| Compound | Symmetry | Case | Functional | Remark | Result |
|---|---|---|---|---|---|
| K3HI2 | P4/mmm | constrained to the Rb3HI2 lattice | GW (G₀W₀@PBE) | - | theoretical E_gap 5.3 eV |
| Co4AlSiO8 | F-43m | +2.4% uniaxial strain along [111] | DFT-PBE | - | electronic density of states near the Fermi level (within about 0.4 eV) 0.589 states/eV per atom; spin polarization near the Fermi level -89.03 %; largest single-site spin moment (m_max) 2.631 Bohr magnetons; ΔE vs. the undeformed cell 3.468 meV atom⁻¹; uniaxial stress σ (positive in tension) 4.789 GPa |
| Cd3SSe2 | P-3m1 | - | DFT (LDA) | doubtful | electronic density of states near the Fermi level (within about 0.2 eV) 0.185 states/eV per atom |
| ZrNbRe2 | C2/m | - | DFT-r2SCAN | - | heat of formation -0.1 eV atom⁻¹ |
| Ni2HgSn | P6mm | - | SCAN | doubtful: it includes the strain energy of another functional's geometry | ΔE relative to the P-6m2 configuration 8.747 meV atom⁻¹ |
| Cd2SeTe | P3m1 | - | SCAN | - | average volume per atom 31 Å³/atom |
| K3Cd2Cl7 | I4/mmm | (100)-plane biaxial strain: -2.25% | DFT-r2SCAN | doubtful | hole effective mass (harmonic mean over directions) 1.732 m_e |
| NiAg2Zn | P4/mmm | - | revPBE | - | wavenumber of the lowest-lying optical phonon at the Brillouin zone centre (negative if imaginary) 103.7 cm^-1 |
| SrAl4 | I4/mmm | uniaxial strain ∥ [001]: +1.5% | DFT-PBE | - | ⟨ε⊥⟩ -0.407 % |
| Mg3ZnO4 | Pm-3m | strained +1.2% in shear between [001] and [110] | DFT (LDA) | - | theoretical smallest direct gap 3.051 eV |
| Pt4AgCuIn2 | P4/mmm | -1.5% uniaxial strain along [110] | DFT (LDA) | - | electronic density of states near the Fermi level (within about 0.2 eV) 0.242 states/eV per atom; ΔE vs. the undeformed cell 2.488 meV atom⁻¹; uniaxial stress σ (positive in tension) -3.411 GPa |
| Ge2SbGaTe5 | P3m1 | P3m1 ordering, 10% unlike pairs | DFT-PBE | - | electronic density of states near the Fermi level (within about 0.4 eV) 0.343 states/eV per atom |
| LaLuAl2O6 | P21/c | - | SevenNet-l3i5 (machine-learned potential) | - | incompressibility 116 GPa |
| Sn6PbSi3 | Cm | - | DFT-r2SCAN | doubtful | electronic density of states near the Fermi level (within about 0.2 eV) 0.021 states/eV per atom |
| CsCl-type lithium auride | Pm-3m | - | WC | - | electronic density of states near the Fermi level (within about 0.2 eV) 0.239 states/eV per atom; mean Fermi velocity ⟨vF⟩ 11.10 10⁵ m/s |
| cubic perovskite potassium cadmium fluoride | - | - | GW (G₀W₀@PBE) | - | theoretical smallest direct gap 7.975 eV |
| Na2H3CO4F | P21/m | - | DFT-r2SCAN | - | shortest bond length from Na to its first coordination sphere 2.326 Å; distance from Na to its farthest first-shell neighbor 2.478 Å |
| KSn2 | Fd-3m | - | DFT-r2SCAN | - | average volume per atom 31 Å³/atom |
| titanium orthosilicate (TiSiO4) | C2/m | uniaxial strain ∥ [010]: +3% | SCAN | - | theoretical smallest direct gap 3.160 eV |
| HfSn2SiO8 | Cmm2 | - | MACE-MPA-0 (machine-learned potential) | - | average volume per atom 11 Å³/atom |
| Ga2PAs | P-4m2 | strained +1.5% in shear between [110] and [001] | DFT-PBE | without LO-TO splitting | highest-frequency Γ mode without LO–TO splitting 347 cm^-1 |
| ZnAl6SnN8 | Pm | - | r²SCAN+D3(BJ) | doubtful: it includes the strain energy of another functional's geometry | heat of formation -1.3 eV atom⁻¹ |
| CoPdSi4 | R-3m | - | DFT-r2SCAN | - | heat of formation -0.3 eV atom⁻¹ |
| rhombohedral antimony | - | +2.25% biaxial strain parallel to (11-20), zero out-of-plane strain | DFT-PBE | doubtful | ΔE vs. the undeformed cell 7.459 meV atom⁻¹ |